## am-Ga$_{2}$O$_{3}$, O atom (bonded to 3 Ga; 2.85 Å from the defect) at an O vacancy (charge 0; the missing O was bonded to 3 Ga; nearest metals Ga at 1.6 Å, Ga at 1.8 Å, Ga at 2.1 Å, Ga at 3.1 Å and Ga at 3.3 Å)
HSE06 on r²SCAN geometries results
remark: such values missed their lab check; a learned potential made the glass
C_Q(¹⁷O): 4.56 MHz

## amorphous In-Ga-Zn oxide (In:Ga:Zn = 10:1:1), O atom (bonded to 2 In and 1 Ga at 1.84 to 2.17 Å), defect-free, quenched sample 7
LAK on r²SCAN geometries results
remark: such values missed their lab check; a learned potential made the glass
C_Q(¹⁷O): 4.82 MHz

## amorphous indium-zinc oxide (1:2 In:Zn), O atom (bonded to 1 In and 3 Zn at 1.91 to 2.15 Å), non-defective cell, melt-quench realization 7
LAK on r²SCAN geometries results
remark: such values missed their lab check; a learned potential made the glass; the sign means little, as η is near 1
C_Q(¹⁷O): 1.43 MHz

## amorphous In-Ga-Zn oxide (In:Ga:Zn = 2:1:3), O atom (bonded to 1 In, 1 Ga and 1 Zn at 1.84 to 2.11 Å), defect-free, quenched sample 6
LAK on r²SCAN geometries results
remark: such values missed their lab check; a learned potential made the glass
C_Q(¹⁷O): -5.09 MHz

## amorphous 1:1:4 indium-gallium-zinc oxide, O atom (bonded to 1 In, 1 Ga and 1 Zn; 2.71 Å from the defect) at interstitial H (charge +1; as a hydroxyl; nearest metals Zn at 2.4 Å, In at 2.5 Å, Zn at 2.5 Å, In at 2.6 Å and Zn at 2.7 Å)
r2SCAN results
remark: such values missed their lab check; a learned potential made the glass; includes a lasting rearrangement of the glass; the sign means little, as η is near 1
C_Q(¹⁷O): -2.95 MHz
η (EFG): 0.95

## amorphous 3:2:1 indium-gallium-zinc oxide, O atom (bonded to 2 In and 1 Ga at 1.83 to 2.22 Å), non-defective cell, melt-quench realization 3
r²SCAN with semicore states results
remark: such values missed their lab check; a learned potential made the glass
C_Q(¹⁷O): 4.11 MHz

## amorphous In-Ga oxide (In:Ga = 2:1), O atom (bonded to 3 In and 1 Ga; 2.70 Å from the defect) at interstitial H (charge +1; as a hydroxyl; nearest metals In at 2.5 Å, In at 2.5 Å, In at 2.6 Å, In at 2.9 Å and Ga at 3.0 Å)
HSE06 on r²SCAN geometries results
remark: such values missed their lab check; a learned potential made the glass; the sign means little, as η is near 1
C_Q(¹⁷O): 2.36 MHz

## amorphous gallium-zinc oxide (2:1 Ga:Zn), O atom (bonded to 1 Ga and 2 Zn; 3.02 Å from the defect) at an O vacancy (charge +2; the missing O was bonded to 3 Ga and 1 Zn; nearest metals Ga at 2.4 Å, Ga at 2.4 Å, Ga at 2.5 Å, Zn at 2.7 Å and Zn at 3.0 Å)
r2SCAN results
remark: such values missed their lab check; a learned potential made the glass; includes a lasting rearrangement of the glass
C_Q(¹⁷O): 5.42 MHz
η (EFG): 0.39

## amorphous In-Ga oxide (In:Ga = 1:1), O atom (bonded to 2 In and 1 Ga at 1.85 to 2.09 Å), defect-free, quenched sample 8
r²SCAN with semicore states results
remark: such values missed their lab check; a learned potential made the glass
C_Q(¹⁷O): 5.02 MHz

## amorphous 1:4:1 indium-gallium-zinc oxide, O atom (bonded to 2 In and 2 Ga at 1.89 to 2.47 Å), non-defective cell, melt-quench realization 4
LAK on r²SCAN geometries results
remark: such values missed their lab check; a learned potential made the glass
C_Q(¹⁷O): 1.65 MHz

## amorphous indium-zinc oxide (5:1 In:Zn), O atom (bonded to 4 In; 2.87 Å from the defect) at an O vacancy holding one H (charge +1; as H on metal; the missing O was bonded to 1 In and 2 Zn; nearest metals Zn at 1.8 Å, Zn at 1.9 Å, In at 2.0 Å, In at 3.2 Å and In at 3.7 Å)
HSE06 on r²SCAN geometries results
remark: such values missed their lab check; a learned potential made the glass
C_Q(¹⁷O): 2.29 MHz

## amorphous 2:3:1 indium-gallium-zinc oxide, O atom (bonded to 3 Ga at 1.90 to 1.94 Å), non-defective cell, melt-quench realization 8
r²SCAN with semicore states results
remark: such values missed their lab check; a learned potential made the glass
C_Q(¹⁷O): 4.84 MHz